{"compound": "gallium nitride", "space_group": "P42/mnm", "method": "revTPSS", "calculated direct band gap [eV]": 1.792, "experiment": "GaN (hexagonal, P63mc): band gap = 3.4 eV"}
{"compound": "Ga3AlN3As", "space_group": "Cm", "method": "HSE06", "near-Fermi-level density of states (DOS, window half-width ≈ 0.4 eV) [states/eV per atom]": 0.035, "excess enthalpy over a mechanical mixture of Cm Ga4N3As and Cm Al4N3As [meV/atom]": -4.804}
{"compound": "Nb3Se2Te4", "space_group": "P3m1", "system": "at 4 GPa", "method": "r2SCAN+rVV10+SOC", "volume per atom [Å³ per atom]": 24}
{"compound": "lithium tetraselenophosphate", "space_group": "P-43m", "method": "PBEsol", "average electron effective mass [m₀]": 0.74}
{"compound": "Zn2SrSiAs", "space_group": "I4mm", "method": "r2SCAN", "c-axis resistivity scaling figure of merit (ρ0λ) [10⁻¹⁶ Ω m²]": 9.562}
{"compound": "AlLuBr4Cl2", "space_group": "C2", "method": "PET-OMat-S+D3(BJ) (machine-learned potential)", "E_form [eV per atom]": -1.9}
{"compound": "AuSr2Si", "space_group": "Amm2", "method": "PBEsol", "calculated energy band gap [eV]": 0.0}
{"compound": "PdLaSi", "space_group": "I41md", "method": "PET-OMat-S (machine-learned potential)", "elastic constant C44 [GPa]": 20.83, "Poisson's ratio (Voigt–Reuss–Hill average)": 0.393, "polycrystalline longitudinal sound velocity [km s⁻¹]": 4.075, "transverse elastic wave velocity in the polycrystal [km s⁻¹]": 1.715, "Debye temperature derived from elastic moduli [K]": 204.3}
{"compound": "GaLiSTe", "space_group": "Cc", "method": "PBEsol", "bulk modulus K [GPa]": 37}
{"compound": "LaNiAgGa", "space_group": "R3m", "system": "on the lattice of LaNiCuGa", "method": "SevenNet-0 (machine-learned potential)", "softest optical mode frequency at q = 0 (negative if unstable) [1/cm]": 91.17}
{"compound": "SnSeS4", "space_group": "P2/m", "method": "DD-RSH-CAM", "calculated energy band gap [eV]": 1.6}
{"compound": "V2NP", "space_group": "P63/mmc", "method": "PBEsol", "softest optical mode frequency at q = 0 (negative if unstable) [1/cm]": 130.9, "basal-plane ρe-ph at room temperature [μΩ-cm]": 38.89, "phonon-limited resistivity along the c axis at room temperature [μΩ-cm]": 41.50, "electron-phonon coupling strength λ": 0.810, "electron mean free path λ (300 K) [nm]": 2.619}
{"compound": "Ca2Rb2H4ClF", "space_group": "I4/mmm", "method": "r2SCAN", "E_form [eV per atom]": -1.4}
{"compound": "Sn3Se2Te", "space_group": "P21/m", "system": "on the lattice of Pb3Se2Te", "method": "HSE06", "calculated direct band gap [eV]": 0.554}
{"compound": "Au2Y3", "space_group": "Cmmm", "system": "constrained to the Y3Cu2 lattice", "method": "HSE06", "near-Fermi-level density of states (DOS, window half-width ≈ 0.2 eV) [states/eV per atom]": 0.578}
{"compound": "GaCsSe2", "space_group": "C2/c", "system": "at 1.5 GPa", "method": "LDA", "calculated direct band gap [eV]": 2.491}
{"compound": "Bi2Mn2Ba", "space_group": "I4/mmm", "system": "at 0.5 GPa", "method": "HISS", "volume per atom [Å³ per atom]": 31}
{"compound": "ordered Hf0.5Zr0.5VSn", "space_group": "Cmcm", "method": "r2SCAN", "near-Fermi-level density of states (DOS, window half-width ≈ 0.4 eV) [states/eV per atom]": 0.638, "largest normal-mode wavenumber at the simulation cell's Brillouin-zone center [1/cm]": 278.5}
{"compound": "CuBOSe", "space_group": "Cc", "system": "at 6 GPa", "method": "PBEsol+U", "remark": "without LO-TO splitting", "highest optical phonon frequency at Γ [1/cm]": 1145}
{"compound": "HfScTa4", "space_group": "F-43m", "method": "r2SCAN", "E_form [eV per atom]": 0.2}
{"compound": "SnPtS2Se2", "space_group": "P-3m1", "system": "-2% biaxial strain in the (0001) plane", "method": "rVV10", "volume per atom [Å³ per atom]": 23}
{"compound": "ordered AlP0.125As0.875", "space_group": "R3m", "method": "PET-OMat-S (machine-learned potential)", "bulk modulus K [GPa]": 69}
{"compound": "B2NP", "space_group": "P-4m2", "system": "(001) plane strained biaxially by -1%", "method": "PBEsol", "remark": "without LO-TO splitting", "highest optical phonon frequency at Γ [1/cm]": 921}
{"compound": "RuCaO4", "space_group": "I41/a", "system": "(001) plane strained biaxially by -1%", "method": "PBEsol+DMFT", "largest paramagnetic-state d-shell local moment at long times [μ_B]": 1.244, "max. d-shell μ_inst [μ_B]": 1.934}
{"compound": "ZnLiSH", "space_group": "R-3m", "method": "r2SCAN", "low-frequency dielectric constant": 22}
{"compound": "Ga2ZnAgSr", "space_group": "I-4m2", "method": "PET-OMAD-S (machine-learned potential)", "softest optical mode frequency at q = 0 (negative if unstable) [1/cm]": 51.92}
{"compound": "LuLaSbTe", "space_group": "R3m", "method": "PBEsol", "softest optical mode frequency at q = 0 (negative if unstable) [1/cm]": 94.08, "basal-plane ρe-ph at room temperature [μΩ-cm]": 21.12, "phonon-limited resistivity along the c axis at room temperature [μΩ-cm]": 18.85, "electron-phonon coupling strength λ": 0.247, "electron mean free path λ (300 K) [nm]": 10.03}
{"compound": "ordered In0.25Ga0.25Al0.5P", "space_group": "Cm", "system": "(001) plane strained biaxially by -3%", "method": "PBEsol", "volume per atom [Å³ per atom]": 21}
{"compound": "fluorite cadmium fluoride", "method": "DD-RSH-CAM", "calculated energy band gap [eV]": 8.2, "experiment": "band gap = 8.0 eV (approximate value)"}
{"compound": "HgMg2Te3", "space_group": "Cc", "method": "PET-OMAD-S (machine-learned potential)", "bulk modulus K [GPa]": 38}
{"compound": "In5As3SO2", "space_group": "Pmm2", "system": "uniaxial strain ∥ [100]: +0.8%", "method": "PBEsol", "calculated energy band gap [eV]": 0.0}
{"compound": "BiHfLaO6", "space_group": "P312", "method": "r2SCAN", "volume per atom [Å³ per atom]": 15}